Simulation summary

Crystal & Symmetry & System & Functional & Remark & Result \\
\hline
Hf2O3 & C2/m & - & r2SCAN+SOC & - & density of states within about 0.2 eV of the Fermi energy 0.324 states/eV per atom \\
tetragonal FeRh$_2$Zn & P4/mmm & - & WC & - & density of states within about 0.2 eV of the Fermi energy 0.444 states/eV per atom; Fermi velocity averaged over the Fermi surface 4.002 10⁵ m/s; spin polarization near the Fermi level 34.99 %; largest local magnetic moment (spin contribution) 3.111 Bohr magnetons; magnetocrystalline anisotropy per atom (positive favours an easy axis over an easy plane) -0.003 meV/atom; K$_{MCA}$ (> 0 for an easy axis) -0.031 MJ/m³ \\
cubic LaC$_2$ & Fm$\bar{3}$m & - & DFT-r2SCAN & - & density of states within about 0.2 eV of the Fermi energy 0.860 states/eV per atom; Fermi velocity averaged over the Fermi surface 5.284 10⁵ m/s \\
orthorhombic Ir$_4$AgCu & Amm2 & - & DFT-PBEsol & - & density of states within about 0.2 eV of the Fermi energy 1.265 states/eV per atom \\
tetragonal Hf$_6$Ga$_2$C & P4/mmm & - & DFT (LDA) & - & density of states within about 0.2 eV of the Fermi energy 0.761 states/eV per atom \\
hexagonal close-packed Ta & - & - & WC & - & density of states within about 0.2 eV of the Fermi energy 1.326 states/eV per atom \\
orthorhombic La$_4$Ge$_2$SSe & Cmmm & - & AM05 & - & density of states within about 0.2 eV of the Fermi energy 0.299 states/eV per atom \\
tetragonal Ir$_5$CoAl$_4$ & P4/mmm & - & DFT (LDA) & - & density of states within about 0.2 eV of the Fermi energy 0.551 states/eV per atom; spin polarization near the Fermi level -59.03 %; largest local magnetic moment (spin contribution) 1.887 Bohr magnetons \\
IrIn2 & Fm-3m & on the lattice of IrPb2 & BLYP & - & density of states within about 0.2 eV of the Fermi energy 0.628 states/eV per atom; Fermi velocity averaged over the Fermi surface 6.601 10⁵ m/s; shear modulus (VRH average) 19.56 GPa; Young's modulus (Voigt–Reuss–Hill average) 48.07 GPa; stiffness matrix element C11 58.26 GPa; stiffness matrix element C12 15.12 GPa \\
orthorhombic ScLiAlSn & Pmmm & using the ScAgAlSn cell parameters & revTPSS & - & density of states within about 0.2 eV of the Fermi energy 0.318 states/eV per atom; Fermi velocity averaged over the Fermi surface 6.569 10⁵ m/s \\
tetragonal Ta$_2$Ir$_2$Al & P4/mbm & - & WC & - & density of states within about 0.2 eV of the Fermi energy 0.509 states/eV per atom \\
tetragonal Y$_6$Sc$_2$CN & P4/mmm & - & DFT-PBEsol & - & density of states within about 0.2 eV of the Fermi energy 1.428 states/eV per atom \\
orthorhombic TiVCr & Imma & using the TiTaCr cell parameters & DFT-PBEsol & - & density of states within about 0.2 eV of the Fermi energy 1.188 states/eV per atom; shear modulus (VRH average) 40.60 GPa; Young's modulus (Voigt–Reuss–Hill average) 109.8 GPa; polycrystalline Poisson's ratio ν (Hill average) 0.352; polycrystalline longitudinal sound velocity 5.627 km s⁻¹; polycrystalline shear wave velocity 2.691 km s⁻¹ \\
orthorhombic InGa$_3$PNSb$_2$ & Pmm2 & using the InGa$_3$PNAs$_2$ cell parameters & DFT-PBEsol & - & density of states within about 0.2 eV of the Fermi energy 0.236 states/eV per atom \\
orthorhombic Ca$_2$Ni$_2$Al & Immm & - & DFT (LDA) & - & density of states within about 0.2 eV of the Fermi energy 0.519 states/eV per atom \\
tetragonal CdIn$_8$ & I4/mmm & - & AM05 & doubtful & density of states within about 0.2 eV of the Fermi energy 0.418 states/eV per atom \\